Calculated properties

## Ta2Nb2Ni5 in Immm
PET-OMat-S (machine-learned potential) results
remark: without LO-TO splitting
highest Γ-point phonon frequency: 240 cm-1

## Y3TiAl2O9 in P-3m1
MACE-MPA-0 (machine-learned potential) results
remark: without LO-TO splitting
highest Γ-point phonon frequency: 832 cm-1